Computed values

Calculations on CaNi₄B (space group P6/mmm, hexagonal) with r²SCAN yield a net spin moment of 0.00 Bohr magnetons per atom.

With r²SCAN, we obtain for K₂BiNbO₆ (space group Pmc2₁, orthorhombic) a net spin moment of 0.00 Bohr magnetons per atom.

Calculations on CaCdO₂ (space group Pnma, orthorhombic) with HSE yield a net spin moment of 0.00 Bohr magnetons per atom.

With r2SCAN+U, we obtain for Ba11BiCu6W6O36 (space group P1) a net spin moment of 0.02 Bohr magnetons per atom.

Calculations on NaAg₃Ge₂O₆ (space group P6₃/mcm, hexagonal) with r²SCAN yield a net spin moment of 0.00 Bohr magnetons per atom.

With LAK, we obtain for KYO2 (space group R-3m) a net spin moment of 0.00 Bohr magnetons per atom.

Calculations on CuNb₃O₈ (space group Cmcm, orthorhombic) with r²SCAN yield a net spin moment of 0.00 Bohr magnetons per atom.

With r2SCAN+rVV10, we obtain for Al₂Te₂S (space group P-3m1, trigonal) a net spin moment of 0.00 Bohr magnetons per atom.

With GGA-PBEsol, we obtain for A15 Cr₃Si a net spin moment of 0.00 Bohr magnetons per atom.

Calculations on Al₄SiC₄ (space group Pnma, orthorhombic) with r²SCAN yield a net spin moment of 0.00 Bohr magnetons per atom.

Calculations on GeSi₂N₄ (space group Pm, monoclinic) with r²SCAN yield a net spin moment of 0.00 Bohr magnetons per atom.

Calculations on Ni8OSe15 (space group Cm) with r²SCAN yield a net spin moment of 0.05 Bohr magnetons per atom.

Calculations on Zn5In4As4Te5 (space group Imm2) with r2SCAN+rVV10 yield a net spin moment of 0.00 Bohr magnetons per atom.

Calculations on KLaMgTeO₆ (space group I-4, tetragonal) with r²SCAN yield a net spin moment of 0.00 Bohr magnetons per atom.

With r2SCAN+rVV10, we obtain for AgNb2Se4 (space group R-3m) a net spin moment of 0.00 Bohr magnetons per atom.

Calculations on LiIrGaAl (space group F-43m, cubic) with r²SCAN yield a net spin moment of 0.00 Bohr magnetons per atom.